Calculated properties

When diffusion of the pair of substitutional Cl and a vacancy on Si sites in bulk C11b WSi2 is calculated with RPBE (remark: not checked against measurements), the barrier to migration is 1.36 eV.

When Cu_i migration along the (10-12) twin boundary of WC-structure TaN is calculated with r2SCAN meta-GGA (remark: not checked against measurements), the migration energy along [1-210] is 0.51 eV and the migration energy along [10-1-1] is 4.83 eV.

When interstitial antimony diffusion in IrSi (Pnma) (c > a > b) is calculated with optB86b-vdW on r2SCAN geometries (remark: not checked against measurements), the migration energy along [010] is 2.61 eV, the activation energy for migration in three dimensions is 2.81 eV and the solution energy at the highest saddle point, relative to bulk Sb is 5.46 eV.

When Mn migration by the vacancy mechanism in ScAl (Pm-3m) (on Sc's site, paired with a vacancy of Sc) is calculated with optB86b-vdW on r2SCAN geometries (remark: not checked against measurements; the whole cell distorts, so it may depend on the cell's size; an upper bound; activation energies built on it missed their lab check), the activation energy for migration in three dimensions is 1.62 eV and the energy of the highest solute–vacancy exchange transition state above the lowest-energy solute–vacancy pair is 1.39 eV.

We ran optB86b-vdW on r2SCAN geometries on Sn migration by the vacancy mechanism in NbB2 (P6/mmm) (on Nb's site, paired with a vacancy of Nb) (remark: not checked against measurements; activation energies built on it missed their lab check) and found that its migration energy in the (001) plane is 4.86 eV, its upper bound on the 3D migration barrier is 8.03 eV and its energy of the highest solute–vacancy exchange transition state above the lowest-energy solute–vacancy pair is 0.88 eV.

When diffusion of the interstitial H along the coincidence interface of Si-terminated NiSi2(111) with Si-terminated 3C-SiC(111) (9:13 surface unit cells, twist angle 13.9°, in-plane strain in SiC of 2.9% and 2.9%) is calculated with DFT (PBEsol) (remark: the same calculation in r2SCAN missed its lab check; an idealized interface; some host atoms leave their sites in the lowest form), the migration energy along [-101] is 0.92 eV, the migration energy along [1-21] is 0.92 eV, the lowest-direction migration energy relative to bulk is 0.52 eV and the migration barrier in the easiest direction minus the bulk's, plus the segregation energy is -0.62 eV.

We ran optB86b-vdW on r2SCAN geometries on interstitial iron diffusion in TaB2 (P6/mmm) (remark: not checked against measurements) and found that its migration energy in the (001) plane is 2.79 eV, its upper bound on the 3D migration barrier is 3.13 eV, its solution energy at the highest saddle point, relative to bulk Fe is 7.04 eV, its ΔE (true interstitial − most stable form, on a host atom's site) is 2.59 eV and its activation energy for migration as a true interstitial, with no stop on a host atom's site is 0.20 eV.

When interstitial niobium diffusion in W2C (P-31m) is calculated with PBEsol on r2SCAN geometries (remark: not checked against measurements), the migration energy along [001] is 1.68 eV, the activation energy for migration in three dimensions is 1.69 eV, the solution energy at the highest saddle point, relative to bulk Nb is 7.08 eV, the ΔE (true interstitial − most stable form, on a host atom's site) is 0.49 eV and the activation energy for migration as a true interstitial, with no stop on a host atom's site is 1.20 eV.

When interstitial manganese diffusion in IrO2 (P4_2/mnm) is calculated with RPBE on r2SCAN geometries (remark: not checked against measurements), the migration energy along [001] is 0.25 eV, the activation energy for migration in three dimensions is 1.68 eV and the solution energy at the highest saddle point, relative to bulk Mn is 1.72 eV.

We ran PBEsol on r2SCAN geometries on iridium diffusing by the vacancy mechanism in TiSi (Pnma) (on the Si site, paired with a V_Si, axes b < c < a) (remark: not checked against measurements; an upper bound; activation energies built on it missed their lab check) and found that its migration energy along [010] is 2.76 eV, its upper bound on the 3D migration barrier is 3.14 eV and its energy of the highest solute–vacancy exchange transition state above the lowest-energy solute–vacancy pair is 2.72 eV.

When diffusion of the Ru self-interstitial along the coincidence interface of RuAl(110) with O-terminated α-quartz SiO2(0001) (10:6 surface unit cells, twist angle 0°, in-plane strain in SiO2 of 1.1% and -1%) is calculated with DFT (PBEsol) (remark: the same calculation in r2SCAN missed its lab check; an idealized interface; the defect's lowest form includes an antisite, and might come apart; a path might leave an antisite behind; not relaxed in its magnetic state; the interface was relaxed in a higher electronic state), the migration energy along [001] is 2.58 eV, the migration energy along [1-10] is 2.58 eV, the lowest-direction migration energy relative to bulk is 2.51 eV and the migration barrier in the easiest direction minus the bulk's, plus the segregation energy is -2.18 eV.

When diffusion of the interstitial H along the Σ11 (113)[1-10] symmetric tilt grain boundary in fluorite CoSi2 is calculated with RPBE (remark: not checked against measurements), the migration energy along [1-10] is 0.69 eV, the migration energy along [33-2] is 0.82 eV, the lowest-direction migration energy relative to bulk is 0.48 eV and the migration barrier in the easiest direction minus the bulk's, plus the segregation energy is 0.00 eV.

When interstitial molybdenum diffusion in Ta4N3 (I4/mmm) (vacancy-ordered rock-salt structure) is calculated with optB86b-vdW on r2SCAN geometries (remark: not checked against measurements; a lower path may be missing), the activation energy for migration in three dimensions is 2.63 eV and the solution energy at the highest saddle point, relative to bulk Mo is 10.63 eV.

We ran r2SCAN meta-GGA on interstitial osmium diffusion in VN (P-6m2) (remark: not checked against measurements) and found that its migration energy in the (001) plane is 1.28 eV, its activation energy for migration in three dimensions is 1.53 eV, its solution energy at the highest saddle point, relative to bulk Os is 14.45 eV, its ΔE (true interstitial − most stable form, on a host atom's site) is 0.85 eV and its activation energy for migration as a true interstitial, with no stop on a host atom's site is 1.01 eV.

When Pd migration by the interstitial mechanism in TiSi2 (Cmcm) (axes a < c < b) is calculated with PBEsol on r2SCAN geometries (remark: not checked against measurements), the migration energy in the (010) plane is 2.55 eV, the upper bound on the 3D migration barrier is 3.43 eV and the solution energy at the highest saddle point, relative to bulk Pd is 4.20 eV.

We ran DFT (PBEsol) on diffusion of the pair of substitutional P and a vacancy on Ni sites along the Σ5 (210)[001] symmetric tilt grain boundary in CsCl-type NiAl (remark: not checked against measurements; the defect's lowest form includes an antisite, and might come apart; a path might leave an antisite behind; a lower path may exist) and found that its migration energy along [001] is 1.11 eV, its migration energy along [1-20] is 2.29 eV, its lowest-direction migration energy relative to bulk is -0.84 eV and its migration barrier in the easiest direction minus the bulk's, plus the segregation energy is -2.42 eV.

When diffusion of the substitutional Ge–V_Ru complex along the [1-10]-axis Σ3 (111) symmetric tilt grain boundary of RuAl (CsCl type) is calculated with r2SCAN meta-GGA (remark: not checked against measurements; a path might leave an antisite behind), the migration energy along [1-10] is 2.11 eV, the migration energy along [11-2] is 2.11 eV, the lowest-direction migration energy relative to bulk is -0.36 eV and the migration barrier in the easiest direction minus the bulk's, plus the segregation energy is -1.84 eV.

When Ca migration by the vacancy mechanism in zinc-blende InP (F-43m) (path: the lowest for long-range travel, on In's site, paired with a vacancy of In, charge -4) is calculated with DFT (PBEsol) (remark: the pair may not be bound), the activation barrier for hopping is 1.56 eV.

We ran RPBE on r2SCAN geometries on Sb migration by the interstitial mechanism in TiN (Fm-3m) (remark: not checked against measurements) and found that its activation energy for migration in three dimensions is 2.42 eV, its solution energy at the highest saddle point, relative to bulk Sb is 16.00 eV, its ΔE (true interstitial − most stable form, on a host atom's site) is 1.71 eV and its activation energy for migration as a true interstitial, with no stop on a host atom's site is 0.99 eV.

We ran PBEsol on r2SCAN geometries on cobalt diffusing by the vacancy mechanism in Al (Fm-3m) (substituting for Al, as a complex with a vacant Al site) (remark: not checked against measurements) and found that its activation energy for migration in three dimensions is 1.42 eV, its energy of the highest solute–vacancy exchange transition state above the lowest-energy solute–vacancy pair is 1.42 eV and its Eb(solute–vacancy), with Eb > 0 for attraction is 0.01 eV.

When zinc diffusing by the vacancy mechanism in IrAl (Pm-3m) (substituting for Al, as a complex with a vacant Al site) is calculated with optB86b-vdW on r2SCAN geometries (remark: not checked against measurements; an upper bound; activation energies built on it missed their lab check), the activation energy for migration in three dimensions is 2.18 eV and the energy of the highest solute–vacancy exchange transition state above the lowest-energy solute–vacancy pair is 1.84 eV.

We ran r2SCAN meta-GGA on diffusion of the pair of substitutional Co and a vacancy on Ni sites along the (110) twin boundary in MnP-type NiSi (remark: not checked against measurements) and found that its migration energy along [001] is 2.27 eV, its migration energy along [1-10] is 2.27 eV, its lowest-direction migration energy relative to bulk is -0.46 eV and its migration barrier in the easiest direction minus the bulk's, plus the segregation energy is -0.90 eV.

When iridium diffusing by the vacancy mechanism in TaC (Fm-3m) (substituting for C, as a complex with a vacant C site) is calculated with r2SCAN meta-GGA (remark: not checked against measurements; activation energies built on it missed their lab check), the activation energy for migration in three dimensions is 3.08 eV and the energy of the highest solute–vacancy exchange transition state above the lowest-energy solute–vacancy pair is 2.08 eV.

When Rh migration by the interstitial mechanism in Ni2Si (Pnma) (axes b < a < c) is calculated with r2SCAN meta-GGA (remark: not checked against measurements), the migration energy along [010] is 1.72 eV, the activation energy for migration in three dimensions is 1.84 eV and the solution energy at the highest saddle point, relative to bulk Rh is 4.37 eV.